An In atom (neighbours O at 2.07, 2.13, 2.13, 2.17 and 2.17 Å; nearest metal Ga at 2.98 Å; 4.66 Å from the defect) at an O vacancy holding one H (charge 0; as H on metal; the missing O was bonded to 2 Ga and 1 Zn; nearest metals Zn at 1.7 Å, Ga at 1.7 Å, Ga at 2.7 Å, Ga at 3.6 Å and In at 3.8 Å) in low-density a-InGaZnO₄ (ρ = 4.75 g/cm³) was studied in r2SCAN (remark: not checked against measurements; a learned potential made the glass; it may ionize in a larger cell; this method's Ga and In couplings were 30 to 70% too small in two measured radicals; the isotropic part lacks core polarization; this form is never the stable one in HSE06), where its isotropic hyperfine interaction with the indium-115 nucleus equals 135 MHz, its principal hyperfine parameter A_ii of ¹¹⁵In (smallest in magnitude) equals 133 MHz, its principal ¹¹⁵In hyperfine coupling constant of intermediate magnitude equals 135 MHz and its ¹¹⁵In hyperfine coupling tensor principal component (largest in magnitude) equals 136 MHz.
An In atom (neighbours O at 2.11, 2.13, 2.14, 2.19 and 2.27 Å; nearest metal In at 3.12 Å; 5.43 Å from the defect) at an O vacancy holding one H (charge 0; as H on metal; the missing O was bonded to 4 In; nearest metals In at 1.9 Å, In at 2.3 Å, Zn at 2.6 Å, In at 2.8 Å and In at 2.9 Å) in amorphous In-Ga-Zn oxide (In:Ga:Zn = 10:1:1) was studied in r2SCAN (remark: not checked against measurements; a learned potential made the glass; it may ionize in a larger cell; this method's Ga and In couplings were 30 to 70% too small in two measured radicals; the isotropic part lacks core polarization; this form is never the stable one in HSE06), where its isotropic hyperfine interaction with the indium-115 nucleus equals 88.2 MHz, its principal hyperfine parameter A_ii of ¹¹⁵In (smallest in magnitude) equals 87.5 MHz, its principal ¹¹⁵In hyperfine coupling constant of intermediate magnitude equals 88.1 MHz and its ¹¹⁵In hyperfine coupling tensor principal component (largest in magnitude) equals 89.0 MHz.
The metal with the most spin at an O vacancy (charge +1) in amorphous ternary oxide containing indium and gallium in a mole ratio of 1 to 5 was studied in HSE06 on r2SCAN geometries (remark: not checked against measurements; a learned potential made the glass; this method's Ga and In couplings were 30 to 70% too small in two measured radicals; the isotropic part lacks core polarization; such forms are almost never the stable ones; some sites may ionize in a larger cell), where its isotropic ¹¹⁵In hyperfine coupling (mean over 4 sites where that is In) equals 3176 MHz, its isotropic part of the ¹¹⁵In hyperfine tensor (lowest across 4 sites where the atom concerned is In) equals 2086 MHz, its isotropic part of the ¹¹⁵In hyperfine tensor (highest across 4 sites where the atom concerned is In) equals 4164 MHz and its scatter (1σ) of the isotropic ¹¹⁵In hyperfine coupling (over 4 sites where that is In) equals 850 MHz.
Within HSE06 on r2SCAN geometries, an In atom (neighbours O at 2.10, 2.11, 2.12, 2.14 and 2.15 Å; nearest metal Ga at 2.93 Å; 4.26 Å from the defect) at an O vacancy holding two H (charge +1; as two H on metals; the missing O was bonded to 1 In and 2 Ga; nearest metals Ga at 1.8 Å, In at 2.4 Å, In at 3.1 Å, Ga at 3.3 Å and Ga at 3.4 Å) in amorphous ternary oxide containing indium and gallium in a mole ratio of 1 to 2 (remark: a learned potential made the glass; this method's Ga and In couplings were 30 to 70% too small in two measured radicals; the isotropic part lacks core polarization; this form is never the stable one in HSE06) is found to have an isotropic hyperfine interaction with the indium-115 nucleus of 16.0 MHz, a principal hyperfine parameter A_ii of ¹¹⁵In (smallest in magnitude) of 14.5 MHz, a principal ¹¹⁵In hyperfine coupling constant of intermediate magnitude of 14.5 MHz and a ¹¹⁵In hyperfine coupling tensor principal component (largest in magnitude) of 18.9 MHz.
Within LAK on r2SCAN geometries, an In atom (neighbours O at 2.10, 2.11, 2.16, 2.18 and 2.22 Å; nearest metal Ga at 3.14 Å; 2.83 Å from the defect) at interstitial H (charge 0; as H on metal; nearest metals Zn at 1.9 Å, Zn at 1.9 Å, In at 2.8 Å, In at 3.0 Å and Ga at 3.2 Å) in a-InGaZnO (In:Ga:Zn = 2:3:1) (remark: a learned potential made the glass; the isotropic part lacks core polarization; this form is never the stable one in HSE06) is found to have an isotropic hyperfine interaction with the indium-115 nucleus of -30.0 MHz, a principal hyperfine parameter A_ii of ¹¹⁵In (smallest in magnitude) of -28.9 MHz, a principal ¹¹⁵In hyperfine coupling constant of intermediate magnitude of -30.5 MHz and a ¹¹⁵In hyperfine coupling tensor principal component (largest in magnitude) of -30.6 MHz.
An In atom (neighbours O at 2.04, 2.10, 2.17, 2.25, 2.25 and 2.34 Å; nearest metal Zn at 2.98 Å; 3.95 Å from the defect) at an O vacancy holding two H (charge +1; as two H on metals; the missing O was bonded to 4 In and 1 Zn; nearest metals Zn at 1.9 Å, In at 2.4 Å, In at 2.6 Å, In at 2.8 Å and In at 2.8 Å) in amorphous ternary oxide containing indium and zinc in a mole ratio of 5 to 1 was studied in r2SCAN (remark: a learned potential made the glass; the structure isn't a minimum in HSE06; this method's Ga and In couplings were 30 to 70% too small in two measured radicals; the isotropic part lacks core polarization; this form is never the stable one in HSE06), where its isotropic hyperfine interaction with the indium-115 nucleus equals -21.1 MHz, its principal hyperfine parameter A_ii of ¹¹⁵In (smallest in magnitude) equals -20.6 MHz, its principal ¹¹⁵In hyperfine coupling constant of intermediate magnitude equals -21.0 MHz and its ¹¹⁵In hyperfine coupling tensor principal component (largest in magnitude) equals -21.7 MHz.
Within r2SCAN, an In atom (neighbours O at 2.11, 2.12, 2.16, 2.19, 2.19 and 2.32 Å; nearest metal Zn at 2.97 Å; 3.42 Å from the defect) at interstitial H (charge 0; as H on metal; nearest metals Zn at 1.7 Å, In at 2.1 Å, Zn at 3.0 Å, Zn at 3.3 Å and In at 3.4 Å) in amorphous ternary oxide containing indium and zinc in a mole ratio of 2 to 1 (remark: a learned potential made the glass; the structure isn't a minimum in HSE06; this method's Ga and In couplings were 30 to 70% too small in two measured radicals; the isotropic part lacks core polarization; this form is never the stable one in HSE06) is found to have an isotropic hyperfine interaction with the indium-115 nucleus of -35.4 MHz, a principal hyperfine parameter A_ii of ¹¹⁵In (smallest in magnitude) of -35.3 MHz, a principal ¹¹⁵In hyperfine coupling constant of intermediate magnitude of -35.4 MHz and a ¹¹⁵In hyperfine coupling tensor principal component (largest in magnitude) of -35.6 MHz.
The metal with the most spin at an O vacancy holding one H (charge 0; with one electron trapped on metals) in a-InGaZnO (In:Ga:Zn = 5:1:6) was studied in LAK on r2SCAN geometries (remark: not checked against measurements; a learned potential made the glass; the isotropic part lacks core polarization; such forms are almost never the stable ones; some sites may ionize in a larger cell; some sites aren't minima in HSE06), where its isotropic ¹¹⁵In hyperfine coupling (mean over 4 sites where that is In) equals 3138 MHz, its isotropic part of the ¹¹⁵In hyperfine tensor (lowest across 4 sites where the atom concerned is In) equals 1885 MHz, its isotropic part of the ¹¹⁵In hyperfine tensor (highest across 4 sites where the atom concerned is In) equals 4913 MHz and its scatter (1σ) of the isotropic ¹¹⁵In hyperfine coupling (over 4 sites where that is In) equals 1288 MHz.
An In atom (neighbours O at 2.09, 2.16, 2.19, 2.25, 2.27 and 2.29 Å; nearest metal Zn at 3.01 Å; 4.41 Å from the defect) at an O vacancy (charge +1; the missing O was bonded to 1 Ga and 3 Zn; nearest metals Ga at 1.8 Å, Zn at 2.1 Å, Zn at 2.2 Å, Zn at 2.2 Å and In at 2.9 Å) in a-InGaZnO (In:Ga:Zn = 1:1:2) was studied in LAK on r2SCAN geometries (remark: not checked against measurements; a learned potential made the glass; it may ionize in a larger cell; the isotropic part lacks core polarization; this form is never the stable one in HSE06), where its isotropic hyperfine interaction with the indium-115 nucleus equals 70.1 MHz, its principal hyperfine parameter A_ii of ¹¹⁵In (smallest in magnitude) equals 68.7 MHz, its principal ¹¹⁵In hyperfine coupling constant of intermediate magnitude equals 69.1 MHz and its ¹¹⁵In hyperfine coupling tensor principal component (largest in magnitude) equals 72.4 MHz.
An In atom (neighbours O at 2.10, 2.11, 2.19, 2.21, 2.22 and 2.33 Å; nearest metal In at 3.00 Å; 3.0 Å from the defect) at interstitial H (charge 0; as H on metal; nearest metals Zn at 1.7 Å, Zn at 2.0 Å, In at 2.9 Å, In at 3.0 Å and In at 3.2 Å) in a-InGaZnO (In:Ga:Zn = 3:1:1) was studied in LAK on r2SCAN geometries (remark: a learned potential made the glass; the structure isn't a minimum in HSE06; the isotropic part lacks core polarization; this form is never the stable one in HSE06), where its isotropic hyperfine interaction with the indium-115 nucleus equals -65.4 MHz, its principal hyperfine parameter A_ii of ¹¹⁵In (smallest in magnitude) equals -64.4 MHz, its principal ¹¹⁵In hyperfine coupling constant of intermediate magnitude equals -64.7 MHz and its ¹¹⁵In hyperfine coupling tensor principal component (largest in magnitude) equals -67.2 MHz.
An In atom (neighbours O at 2.08, 2.09, 2.13, 2.27 and 2.33 Å; nearest metal Zn at 2.93 Å; 2.43 Å from the defect) at an O vacancy (charge +1; the missing O was bonded to 3 In and 1 Ga; nearest metals Ga at 1.8 Å, In at 2.4 Å, In at 2.4 Å, In at 2.5 Å and Ga at 3.6 Å) in amorphous In-Ga-Zn oxide (In:Ga:Zn = 2:1:2) was studied in r2SCAN (remark: not checked against measurements; a learned potential made the glass; this method's Ga and In couplings were 30 to 70% too small in two measured radicals; the isotropic part lacks core polarization; this form is never the stable one in HSE06), where its isotropic hyperfine interaction with the indium-115 nucleus equals 33.3 MHz, its principal hyperfine parameter A_ii of ¹¹⁵In (smallest in magnitude) equals 26.5 MHz, its principal ¹¹⁵In hyperfine coupling constant of intermediate magnitude equals 27.5 MHz and its ¹¹⁵In hyperfine coupling tensor principal component (largest in magnitude) equals 45.7 MHz.
Within LAK on r2SCAN geometries, an In atom (neighbours O at 2.07, 2.09, 2.12 and 2.23 Å; nearest metal Ga at 2.87 Å; 1.93 Å from the defect) at an O vacancy (charge +1; the missing O was bonded to 1 In, 2 Ga and 1 Zn; nearest metals Ga at 1.8 Å, In at 1.9 Å, Ga at 2.1 Å, Zn at 2.5 Å and Zn at 3.5 Å) in a-InGaZnO (In:Ga:Zn = 1:2:1) (remark: not checked against measurements; a learned potential made the glass; the isotropic part lacks core polarization; this form is never the stable one in HSE06) is found to have an isotropic hyperfine interaction with the indium-115 nucleus of 1105 MHz, a principal hyperfine parameter A_ii of ¹¹⁵In (smallest in magnitude) of 1021 MHz, a principal ¹¹⁵In hyperfine coupling constant of intermediate magnitude of 1028 MHz and a ¹¹⁵In hyperfine coupling tensor principal component (largest in magnitude) of 1267 MHz.
Within LAK on r2SCAN geometries, an In atom (neighbours O at 2.13, 2.13, 2.17, 2.21 and 2.23 Å; H at 1.87 Å; nearest metal Ga at 3.12 Å; 1.87 Å from the defect) at interstitial H (charge 0; as H on metal; nearest metals Zn at 1.7 Å, In at 1.9 Å, In at 2.8 Å, Zn at 2.9 Å and Zn at 3.0 Å) in a-InGaZnO (In:Ga:Zn = 3:1:2) (remark: a learned potential made the glass; the structure isn't a minimum in HSE06; the isotropic part lacks core polarization; this form is never the stable one in HSE06) is found to have an isotropic hyperfine interaction with the indium-115 nucleus of -12.0 MHz, a principal hyperfine parameter A_ii of ¹¹⁵In (smallest in magnitude) of 27.0 MHz, a principal ¹¹⁵In hyperfine coupling constant of intermediate magnitude of -29.0 MHz and a ¹¹⁵In hyperfine coupling tensor principal component (largest in magnitude) of -33.0 MHz.
An In atom (neighbours O at 2.15, 2.17, 2.21, 2.30, 2.42, 2.46 and 2.58 Å; nearest metal In at 3.08 Å; 4.04 Å from the defect) at an O vacancy (charge +1; the missing O was bonded to 4 In; nearest metals In at 1.9 Å, In at 2.1 Å, In at 2.3 Å, In at 2.5 Å and Ga at 3.4 Å) in amorphous ternary oxide containing indium and gallium in a mole ratio of 2 to 1 was studied in r2SCAN (remark: not checked against measurements; a learned potential made the glass; it may ionize in a larger cell; this method's Ga and In couplings were 30 to 70% too small in two measured radicals; the isotropic part lacks core polarization; this form is never the stable one in HSE06), where its isotropic hyperfine interaction with the indium-115 nucleus equals 184 MHz, its principal hyperfine parameter A_ii of ¹¹⁵In (smallest in magnitude) equals 183 MHz, its principal ¹¹⁵In hyperfine coupling constant of intermediate magnitude equals 184 MHz and its ¹¹⁵In hyperfine coupling tensor principal component (largest in magnitude) equals 184 MHz.
An In atom (neighbours O at 2.11, 2.17, 2.17, 2.18, 2.29 and 2.32 Å; nearest metal Zn at 3.25 Å; 5.1 Å from the defect) at an O vacancy (charge +1; the missing O was bonded to 3 In and 1 Zn; nearest metals In at 1.9 Å, In at 2.1 Å, In at 2.7 Å, Zn at 2.7 Å and In at 3.6 Å) in a-InGaZnO (In:Ga:Zn = 5:1:3) was studied in r2SCAN (remark: not checked against measurements; a learned potential made the glass; it may ionize in a larger cell; this method's Ga and In couplings were 30 to 70% too small in two measured radicals; the isotropic part lacks core polarization; this form is never the stable one in HSE06), where its isotropic hyperfine interaction with the indium-115 nucleus equals 77.1 MHz, its principal hyperfine parameter A_ii of ¹¹⁵In (smallest in magnitude) equals 75.0 MHz, its principal ¹¹⁵In hyperfine coupling constant of intermediate magnitude equals 75.2 MHz and its ¹¹⁵In hyperfine coupling tensor principal component (largest in magnitude) equals 81.2 MHz.
Within HSE06 on r2SCAN geometries, an In atom (neighbours O at 2.08, 2.12, 2.15, 2.20 and 2.23 Å; H at 2.22 Å; nearest metal Zn at 2.93 Å; 2.22 Å from the defect) at interstitial H (charge 0; as H on metal; nearest metals Zn at 1.7 Å, In at 2.2 Å, Zn at 2.3 Å, In at 2.6 Å and Zn at 2.9 Å) in amorphous ternary oxide containing indium and zinc in a mole ratio of 1 to 1 (remark: a learned potential made the glass; the structure isn't a minimum in HSE06; this method's Ga and In couplings were 30 to 70% too small in two measured radicals; the isotropic part lacks core polarization; this form is never the stable one in HSE06) is found to have an isotropic hyperfine interaction with the indium-115 nucleus of -188 MHz, a principal hyperfine parameter A_ii of ¹¹⁵In (smallest in magnitude) of -173 MHz, a principal ¹¹⁵In hyperfine coupling constant of intermediate magnitude of -195 MHz and a ¹¹⁵In hyperfine coupling tensor principal component (largest in magnitude) of -196 MHz.
An In atom (neighbours O at 2.04, 2.07, 2.11, 2.15 and 2.34 Å; nearest metal Ga at 3.25 Å; 5.06 Å from the defect) at an O vacancy (charge +1; the missing O was bonded to 1 In and 2 Zn; nearest metals In at 2.0 Å, Zn at 2.0 Å, Zn at 2.5 Å, In at 3.4 Å and In at 3.4 Å) in a-InGaZnO (In:Ga:Zn = 1:3:2) was studied in r2SCAN (remark: not checked against measurements; a learned potential made the glass; this method's Ga and In couplings were 30 to 70% too small in two measured radicals; the isotropic part lacks core polarization; this form is never the stable one in HSE06), where its isotropic hyperfine interaction with the indium-115 nucleus equals 50.3 MHz, its principal hyperfine parameter A_ii of ¹¹⁵In (smallest in magnitude) equals 49.7 MHz, its principal ¹¹⁵In hyperfine coupling constant of intermediate magnitude equals 50.1 MHz and its ¹¹⁵In hyperfine coupling tensor principal component (largest in magnitude) equals 51.2 MHz.
An In atom (neighbours O at 2.05, 2.07, 2.15 and 2.18 Å; nearest metal In at 3.14 Å; 5.0 Å from the defect) at an O vacancy holding one H (charge 0; as H on metal; the missing O was bonded to 1 In and 2 Zn; nearest metals Zn at 1.8 Å, Zn at 2.0 Å, In at 2.1 Å, In at 3.2 Å and Zn at 3.3 Å) in amorphous ternary oxide containing indium and zinc in a mole ratio of 1 to 2 was studied in r2SCAN (remark: not checked against measurements; a learned potential made the glass; it may ionize in a larger cell; this method's Ga and In couplings were 30 to 70% too small in two measured radicals; the isotropic part lacks core polarization; this form is never the stable one in HSE06), where its isotropic hyperfine interaction with the indium-115 nucleus equals 1359 MHz, its principal hyperfine parameter A_ii of ¹¹⁵In (smallest in magnitude) equals 1310 MHz, its principal ¹¹⁵In hyperfine coupling constant of intermediate magnitude equals 1318 MHz and its ¹¹⁵In hyperfine coupling tensor principal component (largest in magnitude) equals 1447 MHz.
An In atom (neighbours O at 2.07, 2.12, 2.12, 2.16 and 2.20 Å; nearest metal Zn at 3.04 Å; 4.13 Å from the defect) at interstitial H (charge 0; as H on metal; nearest metals Zn at 1.7 Å, In at 2.1 Å, Zn at 2.6 Å, In at 2.8 Å and In at 3.0 Å) in amorphous In-Ga-Zn oxide (In:Ga:Zn = 2:1:1) was studied in HSE06 on r2SCAN geometries (remark: a learned potential made the glass; the structure isn't a minimum in HSE06; this method's Ga and In couplings were 30 to 70% too small in two measured radicals; the isotropic part lacks core polarization; this form is never the stable one in HSE06), where its isotropic hyperfine interaction with the indium-115 nucleus equals -55.5 MHz, its principal hyperfine parameter A_ii of ¹¹⁵In (smallest in magnitude) equals -54.5 MHz, its principal ¹¹⁵In hyperfine coupling constant of intermediate magnitude equals -55.7 MHz and its ¹¹⁵In hyperfine coupling tensor principal component (largest in magnitude) equals -56.4 MHz.
An In atom (neighbours O at 2.10, 2.12, 2.12, 2.17 and 2.19 Å; nearest metal Ga at 3.00 Å; 3.94 Å from the defect) at an O vacancy (charge +1; the missing O was bonded to 1 In, 1 Ga and 2 Zn; nearest metals Ga at 1.9 Å, Zn at 2.2 Å, Zn at 2.2 Å, In at 2.4 Å and In at 3.5 Å) in a-InGaZnO (In:Ga:Zn = 3:2:1) was studied in r2SCAN (remark: not checked against measurements; a learned potential made the glass; it may ionize in a larger cell; this method's Ga and In couplings were 30 to 70% too small in two measured radicals; the isotropic part lacks core polarization; this form is never the stable one in HSE06), where its isotropic hyperfine interaction with the indium-115 nucleus equals 126 MHz, its principal hyperfine parameter A_ii of ¹¹⁵In (smallest in magnitude) equals 124 MHz, its principal ¹¹⁵In hyperfine coupling constant of intermediate magnitude equals 124 MHz and its ¹¹⁵In hyperfine coupling tensor principal component (largest in magnitude) equals 131 MHz.
An In atom (neighbours O at 2.10, 2.13, 2.18, 2.25 and 2.30 Å; H at 2.05 Å; nearest metal Zn at 2.72 Å; 2.05 Å from the defect) at interstitial H (charge 0; as H on metal; nearest metals Zn at 1.8 Å, In at 2.0 Å, Zn at 2.8 Å, Zn at 2.9 Å and Zn at 3.0 Å) in amorphous ternary oxide containing indium and zinc in a mole ratio of 1 to 5 was studied in HSE06 on r2SCAN geometries (remark: a learned potential made the glass; the structure isn't a minimum in HSE06; this method's Ga and In couplings were 30 to 70% too small in two measured radicals; the isotropic part lacks core polarization; this form is never the stable one in HSE06), where its isotropic hyperfine interaction with the indium-115 nucleus equals -210 MHz, its principal hyperfine parameter A_ii of ¹¹⁵In (smallest in magnitude) equals -157 MHz, its principal ¹¹⁵In hyperfine coupling constant of intermediate magnitude equals -235 MHz and its ¹¹⁵In hyperfine coupling tensor principal component (largest in magnitude) equals -240 MHz.
An In atom (neighbours O at 2.09, 2.11, 2.11, 2.16 and 2.22 Å; nearest metal Zn at 2.96 Å; 4.81 Å from the defect) at an O vacancy holding one H (charge 0; as H on metal; the missing O was bonded to 1 Ga and 2 Zn; nearest metals Ga at 1.8 Å, Zn at 1.9 Å, Zn at 2.1 Å, Zn at 3.2 Å and Zn at 3.2 Å) in a-InGaZnO (In:Ga:Zn = 1:1:4) was studied in HSE06 on r2SCAN geometries (remark: not checked against measurements; a learned potential made the glass; this method's Ga and In couplings were 30 to 70% too small in two measured radicals; the isotropic part lacks core polarization; this form is never the stable one in HSE06), where its isotropic hyperfine interaction with the indium-115 nucleus equals 77.3 MHz, its principal hyperfine parameter A_ii of ¹¹⁵In (smallest in magnitude) equals 74.1 MHz, its principal ¹¹⁵In hyperfine coupling constant of intermediate magnitude equals 74.5 MHz and its ¹¹⁵In hyperfine coupling tensor principal component (largest in magnitude) equals 83.2 MHz.
Within r2SCAN, an In atom (neighbours O at 2.11, 2.15, 2.16, 2.16 and 2.26 Å; nearest metal Zn at 3.06 Å; 4.22 Å from the defect) at interstitial H (charge 0; as H on metal; nearest metals Zn at 1.8 Å, Zn at 1.8 Å, Zn at 2.4 Å, Zn at 3.0 Å and Zn at 3.1 Å) in amorphous ternary oxide containing indium and zinc in a mole ratio of 1 to 3 (remark: a learned potential made the glass; the structure isn't a minimum in HSE06; this method's Ga and In couplings were 30 to 70% too small in two measured radicals; the isotropic part lacks core polarization; this form is never the stable one in HSE06) is found to have an isotropic hyperfine interaction with the indium-115 nucleus of -52.1 MHz, a principal hyperfine parameter A_ii of ¹¹⁵In (smallest in magnitude) of -49.2 MHz, a principal ¹¹⁵In hyperfine coupling constant of intermediate magnitude of -53.2 MHz and a ¹¹⁵In hyperfine coupling tensor principal component (largest in magnitude) of -53.8 MHz.
An In atom (neighbours O at 2.04, 2.07 and 2.20 Å; nearest metal Ga at 3.03 Å; 1.58 Å from the defect) with the most spin in its sphere at an O vacancy holding one H (charge 0; as H on metal; the missing O was bonded to 1 In and 2 Ga; nearest metals In at 1.6 Å, Ga at 2.0 Å, Ga at 2.7 Å, Ga at 3.5 Å and In at 3.7 Å) in amorphous ternary oxide containing indium and gallium in a mole ratio of 1 to 1 was studied in LAK on r2SCAN geometries (remark: not checked against measurements; a learned potential made the glass; the isotropic part lacks core polarization; this form is never the stable one in HSE06), where its isotropic hyperfine interaction with the indium-115 nucleus equals 5083 MHz, its principal hyperfine parameter A_ii of ¹¹⁵In (smallest in magnitude) equals 4965 MHz, its principal ¹¹⁵In hyperfine coupling constant of intermediate magnitude equals 4968 MHz and its ¹¹⁵In hyperfine coupling tensor principal component (largest in magnitude) equals 5316 MHz.